Simulation summary

monoclinic hafnium dioxide, Mo_Hf, net spin 1 μB at charge +1 and 2 μB at charge 0 | HSE06 + one-dimensional multiphonon theory (remark: the host also self-traps holes; from an extrapolated curve; such values missed their lab check badly, and real capture can be far faster) | direct multiphonon capture cross-section at 300 K (hole capture at charge 0): 1.1e-21 cm² | direct multiphonon capture cross-section at 150 K (hole capture at charge 0): 2.6e-22 cm² | direct multiphonon capture cross-section at 450 K (hole capture at charge 0): 7.7e-21 cm² | direct multiphonon capture coefficient at 300 K (hole capture at charge 0): 7.3e-15 cm³/s | activation energy of the capture cross-section near 300 K (hole capture at charge 0): 0.10 eV
4H-carborundum, B_Si–V_Si complex, on the hexagonal site of Si and the hexagonal site of Si, net spin 1 μB at charge 0 and 0 μB at charge -1 | HISS + one-dimensional multiphonon theory with HSE06 coupling (remark: the same atoms are lower as another defect; may be a broken-symmetry spin state; the spin is unsure; from an extrapolated curve; other routes probably dominate; near or past the s-wave limit, so it only shows fast capture; such values missed their lab check badly, and real capture can be far faster) | direct multiphonon capture cross-section at 300 K (hole capture at charge -1): 2.9e-15 cm²
aluminium nitride, C_i, net spin 2 μB at charge 0 and 1 μB at charge -1, in a metastable form at charge 0 | HSE06 + one-dimensional multiphonon theory (remark: the spin is unsure; depends on where the coupling is taken; such values missed their lab check badly, and real capture can be far faster) | direct multiphonon capture cross-section at 300 K (electron capture at charge 0): 1.2e-17 cm² | direct multiphonon capture cross-section at 150 K (electron capture at charge 0): 9.2e-18 cm² | direct multiphonon capture cross-section at 450 K (electron capture at charge 0): 1.8e-17 cm² | direct multiphonon capture coefficient at 300 K (electron capture at charge 0): 2.5e-10 cm³/s | activation energy of the capture cross-section near 300 K (electron capture at charge 0): 0.02 eV
bixbyite In2O3 [Ia-3], vanadium (V, which isn't a vacancy) on In's site, on the In site with 6 O neighbours at a mean 2.19 Å, net spin 0 μB at charge +2 and 1 μB at charge +1 | HISS + one-dimensional multiphonon theory with HSE06 coupling (remark: other routes probably dominate; such values missed their lab check badly, and real capture can be far faster) | direct multiphonon capture cross-section at 300 K (electron capture at charge +2): 1.6e-17 cm²
gallium mononitride, Sb_Ga, net spin 1 μB at charge +1 and 0 μB at charge 0 | HISS + one-dimensional multiphonon theory with HSE06 coupling (remark: one vibration describes it poorly; near or past the s-wave limit, so it only shows fast capture; such values missed their lab check badly, and real capture can be far faster) | direct multiphonon capture cross-section at 300 K (electron capture at charge +1): 5.9e-12 cm²
baddeleyite (zirconium oxide), H_i, net spin 1 μB at charge 0 and 0 μB at charge -1, in a metastable form at charge 0 | HISS + one-dimensional multiphonon theory with HSE06 coupling (remark: one charge is never the lowest (negative U); one vibration describes it poorly; such values missed their lab check badly, and real capture can be far faster) | direct multiphonon capture cross-section at 300 K (electron capture at charge 0): 7.6e-17 cm²
beta-trisilicon tetranitride, Sb_Si, net spin 0 μB at charge +1 and 1 μB at charge 0 | r2SCAN + one-dimensional multiphonon theory with HSE06 coupling (remark: one charge is never the lowest (negative U); such values missed their lab check badly, and real capture can be far faster) | direct multiphonon capture cross-section at 300 K (hole capture at charge 0): 1.5e-19 cm²
beta-gallia, C_i, net spin 0 μB at charge 0 and 1 μB at charge -1, in a metastable form at charge 0 | HSE06 + one-dimensional multiphonon theory (remark: a lower electronic state was found; one vibration describes it poorly; the host also self-traps holes; other routes probably dominate; such values missed their lab check badly, and real capture can be far faster) | direct multiphonon capture cross-section at 300 K (hole capture at charge -1): 4.3e-23 cm² | direct multiphonon capture cross-section at 150 K (hole capture at charge -1): 2.5e-23 cm² | direct multiphonon capture cross-section at 450 K (hole capture at charge -1): 2.1e-22 cm² | direct multiphonon capture coefficient at 300 K (hole capture at charge -1): 2.6e-16 cm³/s | activation energy of the capture cross-section near 300 K (hole capture at charge -1): 0.07 eV
α-aluminium oxide, Ru_Al, net spin 0 μB at charge -1 and 1 μB at charge -2 | HISS + one-dimensional multiphonon theory with HSE06 coupling (remark: one charge is never the lowest (negative U); the carrier changes its orbital on the way; from an extrapolated curve; such values missed their lab check badly, and real capture can be far faster) | direct multiphonon capture cross-section at 300 K (electron capture at charge -1): 4.6e-20 cm²
α-quartz silicon(IV) oxide [No. 154], Cd_Si, net spin 1 μB at charge +1 and 0 μB at charge 0 | DD-r2SCAN + one-dimensional multiphonon theory with HSE06 coupling (remark: it has rearranged away from the named sites; the same atoms are lower as another defect; from an extrapolated curve; other routes probably dominate; such values missed their lab check badly, and real capture can be far faster) | direct multiphonon capture cross-section at 300 K (hole capture at charge 0): 3.2e-20 cm²
indium gallium zinc oxide [No. 10], S_O, with its cations ordered, on the O site with 1 Ga + 3 In neighbours at a mean 2.15 Å, net spin 1 μB at charge +1 and 0 μB at charge 0, in a metastable form at charge +1 | HISS + one-dimensional multiphonon theory with HSE06 coupling (remark: one charge is never the lowest (negative U); near or past the s-wave limit, so it only shows fast capture; such values missed their lab check badly, and real capture can be far faster) | direct multiphonon capture cross-section at 300 K (hole capture at charge 0): 2.2e-14 cm²
sinoite (disilicon dinitride oxide), H_i, net spin 1 μB at charge 0 and 0 μB at charge -1 | DD-r2SCAN + one-dimensional multiphonon theory with HSE06 coupling (remark: one charge is never the lowest (negative U); one vibration describes it poorly; other routes probably dominate; near or past the s-wave limit, so it only shows fast capture; such values missed their lab check badly, and real capture can be far faster) | direct multiphonon capture cross-section at 300 K (hole capture at charge -1): 4.4e-18 cm²